At the DFT-r2SCAN level, neutral antisite Zn on the Ni sublattice (site 1 of 2) in TaNi6Zn (No. 187) (24-atom cell) (remark: doubtful: the average over energy may be far from the value at the Fermi level itself, and can even change the other way) shows a density of electronic states g(E) within roughly 0.4 eV on either side of the Fermi level of 0.569 states/eV per atom.
According to DFT-r2SCAN, a neutral C interstitial in Hf3Zr3Nb2N8 (C2/m) (48-atom cell) has a density of electronic states g(E) within roughly 0.4 eV on either side of the Fermi level of 0.295 states/eV per atom.
At the DFT-r2SCAN level, a Mn substitutional on Co in IrCo2Ni (No. 123) (6.25% Mn) shows a density of electronic states g(E) within roughly 0.4 eV on either side of the Fermi level of 0.862 states/eV per atom, an electron spin polarization in an energy window around E_F of -37.04 %, a M_tot per cell of 45.54 Bohr magnetons and a largest on-site spin moment of 3.565 Bohr magnetons.
According to rVV10, a Cl substitutional on S (site 4 of 4) in TaW3S8 (No. 44) (1 in 16) has a density of electronic states g(E) within roughly 0.4 eV on either side of the Fermi level of 0.180 states/eV per atom.
At the DFT-HSE06 level, Ta7VC8 (P-1) shows a density of electronic states g(E) within roughly 0.4 eV on either side of the Fermi level of 0.280 states/eV per atom.
According to N12, In substituting for Mg in Mg2LaPt (Cmcm) (1 in 12) has a density of electronic states g(E) within roughly 0.4 eV on either side of the Fermi level of 0.566 states/eV per atom.
According to DFT-r2SCAN, Ti2Ni-type Hf2Rh has a density of electronic states g(E) within roughly 0.4 eV on either side of the Fermi level of 0.813 states/eV per atom.
According to DFT-PBEsol, a neutral H interstitial in Ba2Pt6SnGe (C2/m) (30-atom cell) has a density of electronic states g(E) within roughly 0.4 eV on either side of the Fermi level of 0.354 states/eV per atom.
At the DFT-HSE06 level, Ca2ZnGa3Al4 (No. 115) shows a density of electronic states g(E) within roughly 0.4 eV on either side of the Fermi level of 0.202 states/eV per atom.
At the DFT-r2SCAN level, a Ni substitutional on Ti in beta-Ti3Au (1 in 24) shows a density of electronic states g(E) within roughly 0.4 eV on either side of the Fermi level of 0.964 states/eV per atom.
According to DFT-PBEsol, a Rh substitutional on Co in ScMnCo2C (No. 10) (1 in 12) has a density of electronic states g(E) within roughly 0.4 eV on either side of the Fermi level of 0.760 states/eV per atom, an electron spin polarization in an energy window around E_F of -45.37 %, a M_tot per cell of 11.77 Bohr magnetons and a largest on-site spin moment of 1.212 Bohr magnetons.
At the r²SCAN-L level, a C substitutional on N (site 1 of 2) in Hf4SiN3 (No. 194) (1 in 18) (remark: doubtful: the k-mesh, or the interpolation on it, may be too coarse) shows a density of electronic states g(E) within roughly 0.4 eV on either side of the Fermi level of 0.354 states/eV per atom.
At the DFT-PBEsol level, a Cu substitutional on Co in Co2NiAl5 (No. 166) (25% Cu) shows a density of electronic states g(E) within roughly 0.4 eV on either side of the Fermi level of 0.762 states/eV per atom, an electron spin polarization in an energy window around E_F of -42.17 %, a M_tot per cell of 4.745 Bohr magnetons and a largest on-site spin moment of 1.308 Bohr magnetons.
At the HISS level, a neutral Sc-on-Ag antisite (next to 5 Ag, 3 Sc and 2 Y) in YScAg4 (Cmmm) (36-atom cell) shows a density of electronic states g(E) within roughly 0.4 eV on either side of the Fermi level of 0.331 states/eV per atom.
At the SG4 level, a neutral Al interstitial in Ag2Al (P-62m) (27-atom cell) shows a density of electronic states g(E) within roughly 0.4 eV on either side of the Fermi level of 0.253 states/eV per atom.
According to r²SCAN+SOC, Ga substituting for Ge in La2Cu2GeSn (P-6m2) (1 in 4) has a density of electronic states g(E) within roughly 0.4 eV on either side of the Fermi level of 0.442 states/eV per atom.